Simulation summary

When the coincidence interface of Mo(110) with Ru(0001) (15:16 coincidence cell, rotation angle 24.7°, Ru strained by 3% and 0.9%) is calculated with PBEsol (remark: not checked against measurements; an idealized interface), the cleavage work within the molybdenum, leaving the interfacial molybdenum layer attached is 6.22 J/m2. We ran RPBE on the coincidence interface of Mo(110) with O-terminated α-quartz SiO2(0001) (matched at 17:6 surface cells, rotated by 4.7°, SiO2 strained by -0.9% and -4.3%) (remark: not checked against measurements; an idealized interface; the partner is strained, as a thick film wouldn't be; the partner has distorted; the bare oxygen-rich face may have a lower form; its electronic or magnetic state is unsure) and found that its cleavage work within the molybdenum, leaving the interfacial molybdenum layer attached is 5.25 J/m2. When the coincidence interface of Mo(110) with Ta-terminated WC-type TaN(0001) (periodic interface cell with 15:14 surface cells, 0.4° between the lattices, TaN strain 1.4% × -0.7%) is calculated with r2SCAN (remark: not checked against measurements; an idealized interface), the cleavage work within the molybdenum, leaving the interfacial molybdenum layer attached is 6.04 J/m2. We ran r2SCAN on the coincidence interface of Mo(110) with bcc Ta(110) (9:8 coincidence cell, rotation angle 19.5°, Ta strained by 1.1% and 1.1%) (remark: not checked against measurements; an idealized interface; a lower structure may exist; an atom of the conductor has entered the other material) and found that its cleavage work within the molybdenum, leaving the interfacial molybdenum layer attached is 6.02 J/m2. When the coincidence interface of Mo(110) with two sheets of graphene (16 surface cells on 22 of graphene, rotated 6.2°, with graphene strained by -0.1% and -2.6%) is calculated with rev-vdW-DF2 (remark: not checked against measurements; an idealized interface; a lower structure may exist), the cleavage work within the molybdenum, leaving the interfacial molybdenum layer attached is 6.20 J/m2.